Compound, Case, Theory, Remark, ¹⁷O NMR quadrupolar coupling parameter C_Q [MHz], Electric field gradient asymmetry parameter
amorphous InGaZnO₄ (a-InGaZnO₄), "O atom (neighbours Ga at 1.85 Å (which has 5 O), Zn at 2.02 Å (4 O), In at 2.09 Å (4 O); 3.32 Å from the defect) at an O vacancy holding two H (charge 0; as two H on metals; the missing O was bonded to 2 In and 1 Ga; nearest metals In at 2.0 Å, Ga at 2.0 Å, In at 2.9 Å, Ga at 3.6 Å and Ga at 3.9 Å)", r2SCAN meta-GGA, such values missed their lab check; a learned potential made the glass; includes a lasting rearrangement of the glass, 5.15, 0.54